First-principles data

transition-state theory on optB88-vdW//r2SCAN+rVV10 gives the reaction Hf(NEtMe)4 → C12H31HfN4* + H* (by C-H scission; Hf(NEtMe)4 = tetrakis(ethylmethylamido)hafnium) at a full inhibitor layer of pyridine (bound by pyridine → C5H4N* + ½ H2; 4.7 per nm²), less one molecule per cell, on clean (110) facet of W (1.48 nm² cell, gas at 10 Pa) (remark: not checked against measurements; the inhibitors move aside, over an unknown barrier; with estimated vibrations) an Arrhenius activation energy at 250 °C, relative to the adsorbed state of 1.46 eV, a common logarithm of the forward reaction rate coefficient (per second, from the adsorbed state) at 250 °C of -4.7, a log10(k_−1/s⁻¹) for the reverse step at 250 °C of 3.7 and a base-10 logarithm of the reactive sticking coefficient, 250 °C of -15.1. transition-state theory on r2SCAN+rVV10 predicts that the reaction O-H* + RuCp2 → O-Ru(C5H5)* + CpH (RuCp2 = bis(cyclopentadienyl)ruthenium) at a full inhibitor layer of acetic acid (bound by AcOH + OH* → C2H3O2* + H2O; 3.4 per nm²) on amorphous SiO2 with 4.1 OH per nm² (1.45 nm² cell, gas at 10 Pa) (remark: not checked against measurements; an unconfirmed saddle; one patch of a glass that a learned potential made; the slab has a lower form; with estimated vibrations) has an Arrhenius activation energy at 250 °C, relative to the adsorbed state of 3.17 eV, a log10 of the first-order pre-exponential factor for reaction of the adsorbed species in s⁻¹ at 250 °C of 11.6, a common logarithm of the forward reaction rate coefficient (per second, from the adsorbed state) at 250 °C of -18.9, a log10(k_−1/s⁻¹) for the reverse step at 250 °C of 5.6 and a base-10 logarithm of the reactive sticking coefficient, 250 °C of -29.8. transition-state theory on ωB97M-V//r2SCAN+rVV10 predicts that the reaction O-H* + HfCl4 → O-HfCl3* + HCl at a full inhibitor layer of aniline (bound by aniline + OH* → C6H6N* + H2O; 4.2 per nm²), less one molecule per cell, on a-HfO₂ with a surface OH coverage of 6.7 per nm² (1.19 nm² cell, gas at 10 Pa) (remark: not checked against measurements; from a constrained structure, not a true saddle; one patch of a glass that a learned potential made; the top may be a constrained point on the way into the layer; with estimated vibrations) has an Arrhenius activation energy at 250 °C, relative to the adsorbed state of 0.45 eV, a common logarithm of the forward reaction rate coefficient (per second, from the adsorbed state) at 250 °C of 9.1 and a base-10 logarithm of the reactive sticking coefficient, 250 °C of -0.6. transition-state theory on rev-vdW-DF2//r2SCAN+rVV10 predicts that the reaction [C6H6N]* + Ru(EtCp)2 → EtCp* + [C6H6N]Ru(EtCp) (Ru(EtCp)2 = bis(ethylcyclopentadienyl)ruthenium) at a full inhibitor layer of aniline (bound by aniline + OH* → C6H6N* + H2O; 4.5 per nm²) on a-Al₂O₃ with a surface OH coverage of 7.2 per nm² (1.11 nm² cell, gas at 10 Pa) (remark: not checked against measurements; a surface atom is drawn up, over an unknown barrier; an inhibitor lifts off the surface, over an unknown barrier; from a constrained structure, not a true saddle; one patch of a glass that a learned potential made; the slab has a lower form; with estimated vibrations) has an Arrhenius activation energy at 250 °C, relative to the adsorbed state of 5.69 eV, a common logarithm of the forward reaction rate coefficient (per second, from the adsorbed state) at 250 °C of -42.9 and a base-10 logarithm of the reactive sticking coefficient, 250 °C of -56.5. transition-state theory on ωB97M-V//r2SCAN+rVV10 predicts that the reaction N-H* + Hf(MeCp)2Me2 → N-Hf(MeCp)2Me* + CH4 (Hf(MeCp)2Me2 = dimethylbis(methylcyclopentadienyl)hafnium) at a full inhibitor layer of acetylacetone (enol) (bound by Hacac + NH2* → C5H7O2* + NH3; 3.4 per nm²), less one molecule per cell, on amorphous Si3N4 with 4.3 NH2 and 4.3 NH per nm² (1.16 nm² cell, gas at 10 Pa) (remark: not checked against measurements; its edge-sharing tetrahedra may be unusually reactive; one patch of a glass that a learned potential made; the slab has a lower form; with estimated vibrations) has an Arrhenius activation energy at 250 °C, relative to the adsorbed state of 2.52 eV, a common logarithm of the forward reaction rate coefficient (per second, from the adsorbed state) at 250 °C of -13.0 and a base-10 logarithm of the reactive sticking coefficient, 250 °C of -22.4. transition-state theory on r2SCAN+rVV10 predicts that the reaction aniline → NHPh* + H* (by N-H scission) on bare Ru(0001) (1.01 nm² cell, gas at 10 Pa) (remark: this method missed its lab check on sticking probabilities; with estimated vibrations) has an Arrhenius activation energy at 250 °C, relative to the adsorbed state of 0.76 eV, a log10 of the first-order pre-exponential factor for reaction of the adsorbed species in s⁻¹ at 250 °C of 13.3, a common logarithm of the forward reaction rate coefficient (per second, from the adsorbed state) at 250 °C of 5.9, a log10(k_−1/s⁻¹) for the reverse step at 250 °C of 4.9 and a base-10 logarithm of the reactive sticking coefficient, 250 °C of 0.0. transition-state theory on r2SCAN+rVV10 predicts that the reaction Mo(PhEt)2 → C16H19Mo* + H* (by C-H scission, on the surface's metal atoms; Mo(PhEt)2 = bis(ethylbenzene)molybdenum) at a full inhibitor layer of pyridine (bound by pyridine → C5H4N* + ½ H2; 4.5 per nm²) on TiN(100) (clean surface) (1.78 nm² cell, gas at 10 Pa) (remark: not checked against measurements; its electronic state is in doubt; other bonds change too; the inhibitors move aside, over an unknown barrier; with estimated vibrations) has an Arrhenius activation energy at 250 °C, relative to the adsorbed state of 2.49 eV, a log10 of the first-order pre-exponential factor for reaction of the adsorbed species in s⁻¹ at 250 °C of 12.8, a common logarithm of the forward reaction rate coefficient (per second, from the adsorbed state) at 250 °C of -11.2 and a log10(k_−1/s⁻¹) for the reverse step at 250 °C of -4.2.